formula; system; functional; remark; result
the gas-phase protolysis Rh(NH2)F5 + NH3 → Rh(NH2)2F4 + HF; -; transition-state theory with Eckart tunneling on ωB97M-V//ωB97X-D3(BJ); "this method missed its lab check on rates; spin-contaminated; needs a change of spin, so may be far slower; another path, which needs no crossing of spins, may set the rate; overstated, as the saddle lies below the reactants"; "log10 of the reaction probability per collision (100 °C, quartet path, high-pressure limit) -0.1; log10 of the reaction probability per collision (200 °C, quartet path, high-pressure limit) -0.3; log10 of the reaction probability per collision (300 °C, quartet path, high-pressure limit) -0.7; log10 of the reaction probability per collision (400 °C, quartet path, high-pressure limit) -0.9"
near-interfacial V_O defect with one Cl atom added, a-HfO2 on a-SiO2; within non-crystalline HfO2, 0.3 Å from interface no. 1; HSE; "one site in one model; not checked against measurements"; "binding energy (positive if bound) relative to a free Cl atom (charge +1 before and after) 4.21 eV; binding energy (positive if bound) relative to a free Cl atom (charge 0 before and after) 1.63 eV; binding energy (positive if bound) relative to a free Cl atom (Fermi level at the CBM of amorphous HfO2) 4.35 eV"
ZnSe (F-43m) with P on 3.12% of the Se sites (6.9×10²⁰ cm⁻³); periodic array of neutral dopants, at the undoped r2SCAN lattice, no spin-orbit coupling; HSE06 on r²SCAN geometries; not checked against measurements; "number of free holes per dopant 1; calculated band gap of the undoped host 2.381 eV"
bare Al(111); "reaction Cl* + H* → HCl (ligand's removal by adsorbed hydrogen; following HCl → Cl* + H*), 1.10 nm² cell"; transition-state theory on RPBE//r²SCAN+rVV10; not checked against measurements; "log10 of the rate constant of crossing the barrier in s⁻¹ (100 °C) -1.0; log10 of the rate constant of crossing the barrier in s⁻¹ (200 °C) 2.0; log10 of the rate constant of crossing the barrier in s⁻¹ (300 °C) 4.0; log10 of the rate constant of crossing the barrier in s⁻¹ (400 °C) 5.4"
LaAlO3 in the amorphous state; reaction Al-O + NH3 → Al-NH2 + H-O of one molecule with one Al-O bond, for cleavage of one typical 1.81 Å bond between the Al under attack (bound to 4 O) and the departing O (bound to 2 Al and 2 La, at 94°, 97° and 158° to that bond); PBE0-D3(BJ) on r²SCAN+rVV10 geometries; "barely checked against measurements; a learned potential made the glass; other bonds change too; probably about 0.2 eV too low, to judge by coupled cluster on molecules; the search is unsure in glasses with a metal; the attacked bond doesn't fully break"; transition-state energy (relative to the free gas and the empty glass) 1.89 eV
α-cristobalite SiO2(101) with 4.9 single silanols per nm²; "O atom (bonded to C and Zr; one of 4 alike) of intact adsorbed Zr(OiPr)4, coverage 0.61 per nm²"; r²SCAN+rVV10; at best metastable, as a reacted form is lower; "bond length O-C 1.41 Å; bond length O-Zr 1.93 Å; height above the adsorbate-free surface's top heavy atom 4.0 Å"
freestanding Hf0.5Zr0.5O2 membrane with (101) faces and 5 cation layers, derived from the tetragonal P42/nmc polymorph; 3 H2O adsorbed on each side of the slab per 45 Å² cell, Hf and Zr on alternating planes, indexed to a 3.6 × 3.6 × 5.2 Å bulk cell; r²SCAN+rVV10; "not checked against measurements; it may have no barrier to the lower form; only metastable"; "surface stress along the cell's 7.16 Å edge (positive if tensile) 0.14 N/m; magnitude of the shear surface stress along the cell's 7.16 Å edge 0.61 N/m"
the reaction cyclo[CCHCHCHCH]* → cyclo[CCCHCHCH]* + H* on Si/Ti-terminated C54-TiSi2(131) (axes a < b < c); -; RPBE//rev-vdW-DF2; -; activation barrier from the adsorbed reactant 1.13 eV